First-principles data

Task: estimate the HSE12 result for the neutral point defect $\mathrm{V_{Zn}}$ in ZnNi$_2$La$_2$ (space group #71) (30-atom cell).
Answer: N(E) within ~0.4 eV of E$_F$ 0.523 states/eV per atom

Task: estimate the GGA-PBEsol result for a (11$\bar{2}$0)-oriented surface of In$_2$SrN$_2$ (space group #194) (3.5 Å film).
Answer: ionisation energy 3.10 eV

Q: What does MACE-MPA-0 (machine-learned potential) give for Ni$_2$HfAs$_2$ (space group #164)?
A: The elastic tensor component C$_{44}$ is 10.57 GPa and the polycrystalline Poisson's ratio ν (Hill average) is 0.404.

Q: What does r²SCAN give for MnTi$_2$Ba$_3$O$_9$ (space group #164)?
A: The largest local spin magnetic moment μ$_{spin}$ is 2.621 μ_B.

Task: estimate the r²SCAN result for a (10$\bar{1}$0)-oriented surface of Ga$_3$RuY$_3$Ge$_2$ (space group #189) (17.9 Å film).
Answer: N(E) within ~0.2 eV of E$_F$ 0.404 states/eV per atom

Q: What does PET-OMAD-S (machine-learned potential) give for a neutral Cu vacancy in YCu4Ga8 (space group C2/m) (26-atom cell, from the pure elements)?
A: The E$_f$ is 0.19 eV.

Task: estimate the r²SCAN result for the point defect $\mathrm{Bi_{Te}}$ in CdPb$_2$SeTe$_2$ (space group #164) (1 in 8).
Answer: lattice constant a 4.441 angstrom, lattice constant c 10.79 angstrom, mean distance between the dopant and its 6 nearest neighbours 3.135 angstrom and ΔV$_{atom}$/V$_{atom}$ 0.056 %

Task: estimate the r2SCAN+D3(BJ) result for Ag$_3$Cl$_4$F$_2$ (space group #44).
Answer: mean atomic volume 20.9 Å³ per atom

Task: estimate the r2SCAN+rVV10+SOC result for Ag substituting for Ir in TaIrSi (space group Pnma) (12.5% Ag).
Answer: N(E) within ~0.4 eV of E$_F$ 0.345 states/eV per atom

Task: estimate the AM05 result for a neutral Li vacancy (site 2 of 6) in Li6CuB4O10 (space group P1) (42-atom cell, from the pure elements) (remark: doubtful: it includes the strain energy of another functional's geometry).
Answer: E$_f$ 2.56 eV

Q: What does GGA-PBEsol give for AlAu$_2$Hf (space group #194)?
A: The bulk modulus B is 158 GPa.

Task: estimate the r2SCAN+rVV10 result for the neutral point defect $\mathrm{Cu_{Pd}}$ (next to 3 Cu, 5 In and 3 Ni) in In$_2$CuNiPd (space group #156) (30-atom cell).
Answer: N(E) within ~0.4 eV of E$_F$ 0.464 states/eV per atom